Calculated properties

Crystal, System, Functional, Remark, Result
4H-SiC, "complex formed by interstitial carbon and an interstitial oxygen atom, 4H polytype, charge +2, Cs symmetry, local vibrational mode: the 5th highest of 6 found about its light atoms, mostly of atoms other than the defect's C and O, in a phonon gap", DFT (r2SCAN), further local modes may be missing, squared amplitude of the mode's normalized mass-weighted eigenvector on one C atom 1.39 Å from the defect's C 0.38; kinetic energy fraction of the mode localized on a Si atom near the defect 0.08; kinetic energy fraction of the mode localized on a C atom near the defect 0.07; squared amplitude of the mode's normalized mass-weighted eigenvector on one C atom 1.43 Å from the defect's C 0.06; fraction of the mode's kinetic energy on a Si atom 1.74 Å from the defect's O atom 0.03
diamond cubic Si, "complex formed by zinc on a lattice site and an interstitial fluorine atom, charge +1, C1 symmetry, local vibrational mode: the only one, mainly a stretch of Si-F", DFT (r2SCAN), -, mode kinetic energy fraction on the defect F 0.64; fraction of the mode's kinetic energy on a Si atom 1.64 Å from the defect's F atom 0.36; angle between ⟨111⟩ and the displacement of the defect F atom 5 °